Simulation summary

Compound & Symmetry & System & Functional & Result \\
\hline
Zn₄Hf₄Bi₃Sb & I4mm & - & PET-OMAD-S (machine-learned potential) & shear modulus (VRH average) 36.72 GPa; Hill-averaged Young's modulus 95.16 GPa; highest Γ-point phonon frequency of the simulation cell 172.8 cm⁻¹; ΔE_mix vs. P4/nmm ZnHfBi and P4/nmm ZnHfSb 3.008 meV per atom; ν (Hill average) 0.296; polycrystalline P-wave velocity 3.376 km s⁻¹ \\
Ga₂Al₂AsSb₃ & P3m1 & - & PET-MAD-S 1.6 (machine-learned potential) & shear modulus (VRH average) 30.51 GPa; Hill-averaged Young's modulus 76.81 GPa; single-crystal elastic constant C11 95.89 GPa; single-crystal elastic constant C12 35.02 GPa; single-crystal elastic constant C13 24.85 GPa; single-crystal elastic constant C33 117.1 GPa \\
Pb₂HgO₂I₂ & C2/m & - & rVV10 & shear modulus (VRH average) 14.33 GPa; Hill-averaged Young's modulus 37.92 GPa; ν (Hill average) 0.324 \\
YVB₄ & P6/mmm & - & PET-OMAD-S (machine-learned potential) & shear modulus (VRH average) 190.2 GPa; Hill-averaged Young's modulus 435.4 GPa; single-crystal elastic constant C11 483.8 GPa; single-crystal elastic constant C12 50.05 GPa; single-crystal elastic constant C13 105.6 GPa; single-crystal elastic constant C33 354.9 GPa \\
Zn4S3Te & I-42m & - & MACE-MPA-0+D3(BJ) (machine-learned potential) & shear modulus (VRH average) 26.96 GPa; Hill-averaged Young's modulus 71.47 GPa; single-crystal elastic constant C11 89.39 GPa; single-crystal elastic constant C12 57.10 GPa; single-crystal elastic constant C13 59.03 GPa; single-crystal elastic constant C33 85.69 GPa \\
GaAlPSb & P-4m2 & - & PET-MAD-S 1.6+D3(BJ) (machine-learned potential) & shear modulus (VRH average) 36.28 GPa; Hill-averaged Young's modulus 91.69 GPa; single-crystal elastic constant C11 120.3 GPa; single-crystal elastic constant C12 25.34 GPa; single-crystal elastic constant C13 47.61 GPa; single-crystal elastic constant C33 100.3 GPa \\
Al₄AsSb₃ & P3m1 & - & DFT-PBEsol & shear modulus (VRH average) 29.43 GPa; Hill-averaged Young's modulus 75.28 GPa; single-crystal elastic constant C11 99.45 GPa; single-crystal elastic constant C12 38.77 GPa; single-crystal elastic constant C13 29.36 GPa \\
CaY₄ & I4/m & - & PET-OMAD-S (machine-learned potential) & shear modulus (VRH average) 18.32 GPa; Hill-averaged Young's modulus 46.10 GPa; single-crystal elastic constant C11 51.95 GPa; single-crystal elastic constant C12 18.45 GPa; single-crystal elastic constant C13 24.70 GPa; single-crystal elastic constant C33 46.86 GPa \\
Cs₂Li₄BiSb & Pmm2 & - & PBEsol+D3(BJ)+SOC & shear modulus (VRH average) 11.06 GPa; Hill-averaged Young's modulus 27.76 GPa; ν (Hill average) 0.255; polycrystalline P-wave velocity 2.751 km s⁻¹; v_t (polycrystal) 1.579 km s⁻¹ \\
Y₃ZrCo₆Al₂ & R3m & - & PET-OMat-S (machine-learned potential) & shear modulus (VRH average) 45.76 GPa; Hill-averaged Young's modulus 121.6 GPa; highest Γ-point phonon frequency of the simulation cell 383.2 cm⁻¹; ΔE_mix vs. R-3m Zr₂Co₃Al and R-3m Y₂Co₃Al 13.81 meV per atom; ν (Hill average) 0.329; polycrystalline P-wave velocity 5.135 km s⁻¹ \\
SrCa₃Rh₆Mg₂ & R3m & - & PET-OMat-S (machine-learned potential) & shear modulus (VRH average) 30.66 GPa; Hill-averaged Young's modulus 82.14 GPa; highest Γ-point phonon frequency of the simulation cell 325.9 cm⁻¹; ΔE_mix vs. R-3m Ca₂Rh₃Mg and R-3m Sr₂Rh₃Mg 4.398 meV per atom; ν (Hill average) 0.340; polycrystalline P-wave velocity 4.500 km s⁻¹ \\
ZnCdC₂N₄ & R-3m & SL with (m, n) = (1, 1) & DFT-PBEsol & shear modulus (VRH average) 23.46 GPa; Hill-averaged Young's modulus 65.64 GPa; single-crystal elastic constant C11 120.5 GPa; single-crystal elastic constant C12 75.42 GPa; single-crystal elastic constant C13 86.53 GPa; single-crystal elastic constant C33 335.3 GPa \\